Computed values

compound, space group, functional, remark, result
RbVOCl₄, "C2, #5", r2SCAN+rVV10 shifted to the HSE06 gap, -, calculated blueshift of the absorption onset from the bandgap 0.05 eV; photon energy hν at the 10 per micron onset of direct absorption 2.97 eV; α at 589 nm (direct transitions only) 0.00 per μm; ideal solar cell efficiency for a 0.5 μm thick absorber with direct absorption only 10.3 %
C₁₅H₁₃N₅O₂, "Pc, #7", r2SCAN+rVV10, -, n-type DOS effective mass 5.0 m₀; effective density of states at the conduction band edge at 300 K 2.8e+20 cm^-3; energy separation to the next conduction band 0.00 eV; hole eff. mass 4.7 m₀; density of states effective mass of holes 6.0 m₀; effective density of states at the valence band edge at 300 K 3.7e+20 cm^-3
K2Na3GaBr6, C2/m, r2SCAN+rVV10, -, me*[010] 0.51 m₀; electron m* (∥ c) 1.1 m₀; effective electron mass along a* 19 m₀
Y₂CuGa₂Ge, "P6̄m2, #187", r2SCAN meta-GGA, "metallic, and in good metals electrons carry most of the heat", B/G ratio 1.53; longitudinal sound velocity vL 5.13 km/s; transverse acoustic velocity 3.03 km/s; mean sound velocity vm 3.36 km/s; Debye temperature 367 K; minimum lattice thermal conductivity κ_min 0.84 W m-1 K-1